Within r²SCAN, interstitial N next to interstitial N in wurtzite GaN (P63mc) (charge +1, C1 symmetry, local vibrational mode: the 3rd highest of 7, shared by the defect's N and N) is found to have a harmonic wavenumber shift Δν for double ¹⁵N-for-¹⁴N substitution of the defect's two nitrogen atoms of -20.8 cm⁻¹ and a change in harmonic vibrational wavenumber when one ¹⁴N lying 1.40 Å from the defect's nitrogen is replaced by ¹⁵N of -13.5 cm⁻¹.